DFT results

Within r²SCAN, CsTa(PO4)2 [C2/m] is found to have a computed E_g of 3.98 eV.